- Cs3PO4(2 1 0) slab (space group Pnma, orthorhombic): DFT-r2SCAN surface energy 0.29 J/m²
- Sr2PbNbO6 (strontium lead niobium oxide) (space group P21/c, monoclinic), (1 0 -1) face: DFT-r2SCAN (remark: perhaps lowered by a distortion) surface energy 0.41 J/m²
- Ca2Zr3C2O3 (space group R-3m, rhombohedral): DFT-r2SCAN volume 13.2 Å³ per atom
- ordered K1.5Na1.5Ni2O4 (space group P1, triclinic): r²SCAN+U bulk modulus 38 GPa